Calculated properties

3C-silicon carbide (F-43m), H-for-C substitution (HC), best-case growth conditions for incorporation, μ_H = -0.71 eV and μ_C = -0.59 eV with the elemental standard states as zero
functional: r2SCAN with HSE06 band edges
remark: an unsure finite-size correction; not checked against measurements
formation energy with Fermi level at valence band top (charge +3): 1.05 eV